Within rev-vdW-DF2, CH3O adsorbed on Rh(211) precovered with 1.7 acac per nm² (1.78 nm² cell, acac: acetylacetonate) (remark: this method missed its lab check on clean surfaces; the clean surface's cell may differ in width) is found to have a coverage-induced change in adsorption energy from the clean surface (positive if weaker) of 0.00 eV.
SiH<sub>3</sub> adsorbed on the (110) face of molybdenum with an existing adlayer of 1.7 acac/nm² (1.75 nm² cell, acac: acetylacetonate) was studied in rev-vdW-DF2 (remark: this method missed its lab check on clean surfaces; an adsorbed state may be short-lived; the search may have missed a lower arrangement of the layer; the clean surface's cell may differ in width), where its coverage-induced change in adsorption energy from the clean surface (positive if weaker) equals -0.02 eV.
Within optB88-vdW//rev-vdW-DF2, NH2 adsorbed on Ru(10-15) precovered with 1.2 dmbd per nm² (1.69 nm² cell, dmbd: 2,3-dimethylbutadiene) (remark: the same calculation in rev-vdW-DF2 missed its lab check on clean surfaces; the clean surface's cell may differ in width) is found to have a coverage-induced change in adsorption energy from the clean surface (positive if weaker) of 0.01 eV.
SiH<sub>3</sub>N(CH<sub>3</sub>)<sub>2</sub> on Ni-terminated δ-Ni<sub>2</sub>Si(100) (b < a < c setting) with 3.8 N(CH<sub>3</sub>)<sub>2</sub> nm⁻² preadsorbed (periodic surface cell of 1.05 square nanometres) was studied in r2SCAN+rVV10//rev-vdW-DF2 (remark: the same calculation in rev-vdW-DF2 missed its lab check on clean surfaces; the surface itself rearranges; the layer rearranges into a higher form than its reference, and a lower one may exist; an adsorbed state may be short-lived; it may split as it lands), where its coverage-induced change in adsorption energy from the clean surface (positive if weaker) equals 0.79 eV.
Within optB88-vdW//rev-vdW-DF2, (CH3)2NNH2 adsorbed on Ir(111) with a precoverage of 7.8 NH nm⁻² (surface cell area 1.03 nm²) (remark: the same calculation in rev-vdW-DF2 missed its lab check on clean surfaces; the layer has a lower arrangement that the search missed; it binds differently on the clean surface) is found to have a coverage-induced change in adsorption energy from the clean surface (positive if weaker) of 0.97 eV.